Simulation summary

Crystal, Space group, Case, Functional, Result
fergusonite YNbO4, C2/c, -0.8% [100] uniaxial strain, PBEsol, energy difference ΔE with respect to the unstrained lattice 0.415 meV atom⁻¹; longitudinal stress in uniaxial tension (+) or compression (−) -1.308 GPa
tetragonal K2Na2OI2, I4/mmm, sheared by +3.6% between the [100] and [001] axes, r²SCAN+rVV10, energy difference ΔE with respect to the unstrained lattice 0.762 meV atom⁻¹; σ_shear 0.228 GPa
In2Al2PBi3, Pmm2, -2.4% biaxial strain in the (010) plane, PBEsol, energy difference ΔE with respect to the unstrained lattice 9.433 meV atom⁻¹; mean biaxial stress (tension positive) -2.000 GPa
3R-AgNiO2, R-3m, -1.6% uniaxial strain along [11-20], PET-OMat-S (machine-learned potential), energy difference ΔE with respect to the unstrained lattice 0.731 meV atom⁻¹; longitudinal stress in uniaxial tension (+) or compression (−) -1.155 GPa
rhombohedral Zn2SnSiO6, R3, +2.4% (0001) biaxial strain, MACE-MPA-0 (machine-learned potential), energy difference ΔE with respect to the unstrained lattice 13.83 meV atom⁻¹; mean biaxial stress (tension positive) 8.375 GPa
tetragonal Sr3HfTi2O9, P4/mmm, +1% (100) biaxial strain, SevenNet-0 (machine-learned potential), energy difference ΔE with respect to the unstrained lattice 2.732 meV atom⁻¹; mean biaxial stress (tension positive) 3.316 GPa
monoclinic Na2H3CO4F, P21/m, -2% (010) biaxial strain, r2SCAN, energy difference ΔE with respect to the unstrained lattice 3.591 meV atom⁻¹; mean biaxial stress (tension positive) -2.710 GPa
TaSe2, -, "atomically thin sheet, isotropic in-plane strain of +1.2%", PET-OMAD-S (machine-learned potential), energy difference ΔE with respect to the unstrained lattice 3.337 meV atom⁻¹; mean in-plane 2D stress (positive = tensile) 1.302 N/m
tetragonal In2AlSbAs2, I-4m2, "under biaxial strain of -3% in the (001) plane, other dimensions fixed", PET-OMat-S (machine-learned potential), energy difference ΔE with respect to the unstrained lattice 19.55 meV atom⁻¹; mean biaxial stress (tension positive) -3.771 GPa
orthorhombic NbW3S8, Pmm2, -0.5% (010) biaxial strain, PBE+D3(BJ), energy difference ΔE with respect to the unstrained lattice 0.862 meV atom⁻¹; mean biaxial stress (tension positive) -1.467 GPa
Ge2SbGaTe5, P3m1, "+1% biaxial strain in the (0001) plane, other dimensions held", rev-vdW-DF2, energy difference ΔE with respect to the unstrained lattice 1.574 meV atom⁻¹; mean biaxial stress (tension positive) 0.958 GPa
monoclinic TaNb2VO10, Pm, +0.75% [100] uniaxial strain, PBE+D3(BJ), energy difference ΔE with respect to the unstrained lattice 0.306 meV atom⁻¹; longitudinal stress in uniaxial tension (+) or compression (−) 1.171 GPa